Calculated properties

At the MACE-MPA-0+D3(BJ) (machine-learned potential) level, CaCe₂O₄ (Fd3̄m) shows a volume of 17.4 Å³ per atom. According to MS1, VAs (vanadium arsenide) (I4₁md) has a volume of 14.7 Å³ per atom. At the PBEsol level, Sn₈Pb (I4/mmm) shows a formation energy of 0.00 eV per atom. At the r2SCAN+rVV10 level, Si₉C₇ (P3m1) (pressurized to 4 GPa) shows a volume of 10.8 Å³ per atom. According to HSE06, MgZrPd₂ (Cmmm) has a density of states within about 0.2 eV of the Fermi level of 0.459 states/eV per atom. At the PBEsol level, Fr4K2ICl5 (P-3m1) (at 6 GPa) shows a mean electron effective mass of 0.38 electron masses. According to HSEsol, Cr3NbHf2N6 (P3m1) (at 7.5 GPa) has a net magnetic moment of 0.61 μB per atom. At the PBEsol level, Sr4GeTeSe4 (I4/m) shows a volume of 29.5 Å³ per atom.